titanium tantalum gold nitride TiTaAuN in P-3m1 by r2SCAN -> magnetization M 0.00 μB/atom
Gd4Si3O12 in I-43d by HSE06 (remark: the magnetic order is undecided) -> magnetization M 0.37 μB/atom